HF adsorbed on α-quartz SiO2(0001) with 9.7 F per nm², coverage 0.70 per nm², intact by RPA@PBEsol//r2SCAN+rVV10 (remark: not checked against measurements) → adsorption energy, defined as E(adsorbate/surface) − E(surface) − E(free adsorbate) -0.19 eV